First-principles data

CoNi₅Pt₆ (Immm) | r²SCAN | Co 3d electron count per atom (filled states): 7.6 | band center ε_3d − EF of occupied Co states: -2.77 eV | Ni 3d electron count per atom (filled states): 8.7 | band center ε_3d − EF of occupied Ni states: -2.07 eV | Pt 5d electron count per atom (filled states): 9.0 | band center ε_5d − EF of occupied Pt states: -3.73 eV